Computed values

ZnEt2 adsorbed on bare amorphous InGaZnO4, undissociated, 0.86 molecules/nm² by r²SCAN+rVV10 (remark: one small patch, and a learned potential made the glass; at best metastable, as a reacted form is lower in r2SCAN+rVV10) -> minimum Zn_ads–Zn_surf bond length 2.60 angstrom, shortest bond from adsorbate C to surface Zn 2.13 angstrom, shortest bond from adsorbate Zn to surface O 2.08 angstrom, largest change in Zn-C bond length on adsorption 0.179 angstrom, largest change in C-H bond length on adsorption 0.013 angstrom